rev-vdW-DF2 gives the reaction Co(EtCp)2* → Co(EtCp)* + (EtCp)* on Si-terminated CoSi2(111) precovered with 16.1 Si per nm² (1.49 nm² of surface per periodic cell) (remark: DFT didn't follow the whole path) a dTS(Co-C), breaking bond of 2.05 Å, an imaginary frequency of the transition state (magnitude, rigid slab) of 103 cm^-1, a net atomic Bader charges summed over the adsorbate in the transition state of -0.32 e and a ΔE_ZPE‡ for the forward reaction of -0.13 eV.